Simulation summary

formula & symmetry & method & result \\
\hline
Y$_{5}$Zn$_{4}$In & P4/mmm, No. 123 & r2SCAN & first-neighbor distance r(Y–Zn) 3.07 Å; first-neighbor distance r(Y–In) 3.26 Å \\
Ca$_{5}$Ge$_{3}$O$_{11}$ & P$\bar{1}$, No. 2 & HSE06 & computed energy band gap 5.19 eV \\
Sr2GaSn6 & Amm2 & r2SCAN & first-neighbor distance r(Ga–Sn) 2.62 Å; Sn–Sn nearest-neighbor distance 2.86 Å; first-neighbor distance r(Sr–Sn) 3.44 Å \\
La$_{5}$Au$_{2}$Ga & I4/mcm, No. 140 & r2SCAN & D(E$_{F}$) 0.96 per eV per atom \\
Eu$_{4}$AsS$_{3}$ & I4/mmm, No. 139 & r2SCAN+rVV10 & net magnetization 3.38 Bohr magnetons per atom \\
beta′-LiZr$_{2}$(PO$_{4}$)$_{3}$ & - & r2SCAN & DOS effective mass m$_{d}$* of the conduction band 12 m0; N$_{c}$ at 300 K 1e+21 cm⁻³; CB1–CB2 separation 0.00 eV; hole effective mass 9.3 m0; hole density-of-states effective mass 6.0 m0; effective density of states in the valence band at 300 K 3.6e+20 cm⁻³ \\
Mg5Rh2Au & Pbam & r2SCAN & unscreened plasma frequency 4.09 eV; r.m.s. Fermi speed 4.80 ×10⁵ m/s; resistivity–mean free path product (ρλ) 15.1 ×10⁻¹⁶ Ω m²; minimum plasma frequency 3.89 eV; maximum plasma frequency 4.26 eV; resistivity scaling figure of merit ρλ for the best axis 14.4 ×10⁻¹⁶ Ω m² \\
LaZn$_{12}$ & I4/mmm, No. 139 & r2SCAN & absorption cross section per unit volume of a small sphere in water from 400 to 700 nm 8.6 μm²/μm³; absorption cross section per unit volume of a small sphere in water from 700 to 1350 nm 3.2 μm²/μm³ \\